Computed values

SrIn5Al in P4/mmm by r2SCAN → worst-axis resistivity scaling figure of merit ρ_0 × λ 14.1 ×10⁻¹⁶ Ω m²
ZrTi3Ru4 in Pmmm by r2SCAN → worst-axis resistivity scaling figure of merit ρ_0 × λ 17.8 ×10⁻¹⁶ Ω m²
ScHfIn2 in Cmmm by r2SCAN → worst-axis resistivity scaling figure of merit ρ_0 × λ 22.2 ×10⁻¹⁶ Ω m²
Ca3Ni3Ga in Cmcm by r2SCAN → worst-axis resistivity scaling figure of merit ρ_0 × λ 35.7 ×10⁻¹⁶ Ω m²
Ag2IrO5 in C2/c by r2SCAN → worst-axis resistivity scaling figure of merit ρ_0 × λ 107 ×10⁻¹⁶ Ω m²
Hf3Fe2Ru in P4/mmm by r2SCAN → worst-axis resistivity scaling figure of merit ρ_0 × λ 30.2 ×10⁻¹⁶ Ω m²
La6TeSe2S3 in C2/m by r2SCAN+rVV10 → worst-axis resistivity scaling figure of merit ρ_0 × λ 57.3 ×10⁻¹⁶ Ω m²
Ba2Sr7Ca3 in P2/m by r2SCAN → worst-axis resistivity scaling figure of merit ρ_0 × λ 146 ×10⁻¹⁶ Ω m², spin polarisation of the current 5 %
Ba3Rh2In3 in Cmcm by r2SCAN → worst-axis resistivity scaling figure of merit ρ_0 × λ 58.0 ×10⁻¹⁶ Ω m²
Sr2Ir5B4 in Fmmm by r2SCAN → worst-axis resistivity scaling figure of merit ρ_0 × λ 22.2 ×10⁻¹⁶ Ω m²
Co2Se in Cmcm by r2SCAN+rVV10 → worst-axis resistivity scaling figure of merit ρ_0 × λ 45.7 ×10⁻¹⁶ Ω m², spin polarisation of the current 44 %
LiCa2Pt4Ge3 in P-4m2 by r2SCAN → worst-axis resistivity scaling figure of merit ρ_0 × λ 29.4 ×10⁻¹⁶ Ω m²
CrPd2Cu2 in C2/m by r2SCAN → worst-axis resistivity scaling figure of merit ρ_0 × λ 24.7 ×10⁻¹⁶ Ω m²
La2Au4GaAl3 in P-4m2 by r2SCAN → worst-axis resistivity scaling figure of merit ρ_0 × λ 23.6 ×10⁻¹⁶ Ω m²
ZrTiRh in Imma by r2SCAN → worst-axis resistivity scaling figure of merit ρ_0 × λ 16.4 ×10⁻¹⁶ Ω m²
Mg2Ir3Sn in R-3m by r2SCAN → worst-axis resistivity scaling figure of merit ρ_0 × λ 22.0 ×10⁻¹⁶ Ω m², spin polarisation of the current 19 %
Mg2In in P-1 by r2SCAN → worst-axis resistivity scaling figure of merit ρ_0 × λ 11.0 ×10⁻¹⁶ Ω m²
Sr2Ni4InAs3 in P-4m2 by r2SCAN → worst-axis resistivity scaling figure of merit ρ_0 × λ 18.6 ×10⁻¹⁶ Ω m²
La4MgAg3 in Pmmm by r2SCAN → worst-axis resistivity scaling figure of merit ρ_0 × λ 21.4 ×10⁻¹⁶ Ω m²
Hf4CoCu3 in Pmm2 by r2SCAN → worst-axis resistivity scaling figure of merit ρ_0 × λ 33.4 ×10⁻¹⁶ Ω m²
Ti3RuPd2 in P4/mmm by r2SCAN → worst-axis resistivity scaling figure of merit ρ_0 × λ 85.7 ×10⁻¹⁶ Ω m²
LaMg4Ga2 in Cmmm by r2SCAN → worst-axis resistivity scaling figure of merit ρ_0 × λ 18.0 ×10⁻¹⁶ Ω m²
WNiIr2 in Pmmm by r2SCAN → worst-axis resistivity scaling figure of merit ρ_0 × λ 13.6 ×10⁻¹⁶ Ω m², spin polarisation of the current 11 %
Rb2Cu2VTe4 in C222 by r2SCAN+rVV10 → worst-axis resistivity scaling figure of merit ρ_0 × λ 398 ×10⁻¹⁶ Ω m², spin polarisation of the current 100 %
AgAu2Zn3 in Cmmm by r2SCAN → worst-axis resistivity scaling figure of merit ρ_0 × λ 11.7 ×10⁻¹⁶ Ω m²
Nb5VRu4 in P4/mmm by r2SCAN → worst-axis resistivity scaling figure of merit ρ_0 × λ 31.9 ×10⁻¹⁶ Ω m²
V2H in C2/m by r2SCAN → worst-axis resistivity scaling figure of merit ρ_0 × λ 9.12 ×10⁻¹⁶ Ω m²
TiTa2Pt in Ama2 by r2SCAN → worst-axis resistivity scaling figure of merit ρ_0 × λ 19.9 ×10⁻¹⁶ Ω m²
Mo2AlC in R3m by r2SCAN → worst-axis resistivity scaling figure of merit ρ_0 × λ 19.7 ×10⁻¹⁶ Ω m²
La2YScO in P4/mmm by r2SCAN+rVV10 → worst-axis resistivity scaling figure of merit ρ_0 × λ 16.9 ×10⁻¹⁶ Ω m²
Pd4SbAs in Cmc21 by r2SCAN → worst-axis resistivity scaling figure of merit ρ_0 × λ 27.8 ×10⁻¹⁶ Ω m²
CeRu3Si2 in P6/mmm by r2SCAN → worst-axis resistivity scaling figure of merit ρ_0 × λ 35.1 ×10⁻¹⁶ Ω m², spin polarisation of the current -52 %